Simulation summary

Within r2SCAN, YHf2Zr6Al3 [P4mm] is found to have a crystal density of 6.96 g cm⁻³, a decomposition energy ΔEd (compound minus competing phases) of 64 meV per atom, a cohesive energy of 5.39 eV atom⁻¹ and an electronic DOS g(EF) of 0.86 per eV per atom.